DFT results

According to ωB97M-V//ωB97X-D3(BJ), the gas-phase dissociation InMe2(SMe)⁺ → InMe2⁺ + SMe (remark: not checked against measurements) has an E_diss at 0 K of 0.92 eV.
At the ωB97M-V//ωB97X-D3(BJ) level, the gas-phase dissociation Ti(OEt)3⁻ → Ti(OEt)2⁻ + OEt (remark: not checked against measurements; a structure keeps a stray imaginary mode) shows an E_diss at 0 K of 4.05 eV.
According to ωB97M-V//ωB97X-D3(BJ), the gas-phase dissociation TaCl3(OtBu)⁻ → TaCl3 + OtBu⁻ (remark: not checked against measurements; spin-contaminated; a ground state's spin is unsure) has an E_diss at 0 K of 4.41 eV.
According to ωB97M-V//ωB97X-D3(BJ), the gas-phase dissociation GaCl2(NEtMe)⁻ → GaCl(NEtMe)⁻ + Cl (remark: not checked against measurements) has an E_diss at 0 K of 3.14 eV.
At the ωB97M-V//ωB97X-D3(BJ) level, the Pb⁻ + Br dissociation channel of gas-phase PbBr⁻ (remark: not checked against measurements) shows an E_diss at 0 K of 3.59 eV.
At the ωB97M-V//ωB97X-D3(BJ) level, the gas-phase dissociation TaCl2(NH2)⁺ → TaCl2⁺ + NH2 (remark: not checked against measurements) shows an E_diss at 0 K of 5.28 eV.
At the ωB97M-V//ωB97X-D3(BJ) level, the gas-phase reaction Cu(C2H4)⁺ → Cu + C2H4⁺ (remark: not checked against measurements) shows an E_diss at 0 K of 4.65 eV.
At the ωB97M-V//ωB97X-D3(BJ) level, the gas-phase fragmentation of the Si(SiH3)⁻ anion to Si⁻ + SiH3 (remark: not checked against measurements) shows an E_diss at 0 K of 2.91 eV.